At the r2SCAN on HSE06 geometries level, the (B_Si + Mg_Si) complex in 4H-carborundum (4H polytype, charge -1, spin 1, on the quasi-cubic site of Si and the quasi-cubic site of Si, about C1 symmetry) (remark: such values missed their lab check; the ground state is unsure; not corrected for spin contamination; D's sign means little) shows a ZFS parameter D (spin-spin only) of -2075 MHz and a magnitude of the zero-field splitting parameter E (spin-spin contribution only) of 646 MHz.
According to HSE06, the (Bi_Si + V_Si) complex in Si (elemental silicon) (charge +1, spin 1, about Cs symmetry) (remark: such values missed their lab check; the ground state is unsure; not corrected for spin contamination; values under 150 MHz may be the supercell's) has a ZFS parameter D (spin-spin only) of -580 MHz and a magnitude of the zero-field splitting parameter E (spin-spin contribution only) of 33 MHz.
At the DD-PBE0 on HSE06 geometries level, the (N_O + N_O) complex in cubic yttrium sesquioxide (space group Ia-3) (charge +2, spin 1, about C2 symmetry) (remark: such values missed their lab check; not corrected for spin contamination; values under 150 MHz may be the supercell's) shows a ZFS parameter D (spin-spin only) of 21369 MHz and a magnitude of the zero-field splitting parameter E (spin-spin contribution only) of 119 MHz.
At the DD-PBE0 on HSE06 geometries level, the (Mg_C + H_i) complex in cubic C (carbon) (space group Fd-3m) (charge +1, spin 1, about C3v symmetry) (remark: such values missed their lab check; not corrected for spin contamination) shows a ZFS parameter D (spin-spin only) of 1959 MHz and a magnitude of the zero-field splitting parameter E (spin-spin contribution only) of 0.00 MHz.